Computed values

Compound; Space group; Case; Theory; Remark; Surface energy [J/m2]
θ-NTa(11-20) surface; -; d_slab = 8.8 Å; GGA-PBE; -; 3.20
hexagonal CNb2O(11-20) surface; #187; d_slab = 9.0 Å; GGA-PBEsol; doubtful: it includes the strain energy of another functional's geometry; 2.78
orthorhombic Mo2Si6W(001) surface; #21; d_slab = 19.7 Å; SCAN; doubtful: it includes the strain energy of another functional's geometry; 2.19
ThBi2; P4/nmm; (100) surface, 4.5 Å film; PET-OMat-S (machine-learned potential); -; 0.63
L12 Pt3Zn(111) surface; -; d_slab = 6.7 Å; r²SCAN; doubtful: it includes the strain energy of another functional's geometry; 1.55
cubic HLi(110) surface; #225; d_slab = 7.0 Å; GGA-PBE; -; 0.73
KNO3-IV(010) surface; -; d_slab = 7.9 Å; MACE-MPA-0 (machine-learned potential); -; 0.32
rock-salt CsF(110) surface; #225; d_slab = 8.4 Å; SevenNet-0+D3(BJ) (machine-learned potential); -; 0.37
R-Nb2O5(100) surface; -; d_slab = 6.4 Å; PET-OMat-S (machine-learned potential); -; 0.62
tetragonal Al2InSb3(100) surface; #119; d_slab = 6.7 Å; r²SCAN; -; 0.60
orthorhombic GeO4Ru(010) surface; #65; d_slab = 6.3 Å; SevenNet-l3i5 (machine-learned potential); -; 0.93
Heusler Co2SnTi(110) surface; #225; d_slab = 6.5 Å; SevenNet-l3i5 (machine-learned potential); -; 1.31
Ti2NbN3; I4/mmm; (001) surface, 12.8 Å film; LDA (VWN); doubtful: it includes the strain energy of another functional's geometry; 1.89
NaY2ScS4; C2/m; (010) surface, 3.9 Å film; r²SCAN; doubtful: it includes the strain energy of another functional's geometry; 0.95
tetragonal NiRu(110) surface; #123; d_slab = 10.9 Å; AM05; -; 3.12
Na3LiS4; P-6m2; (11-20) surface, 6.5 Å film; LDA; doubtful: it includes the strain energy of another functional's geometry; 0.51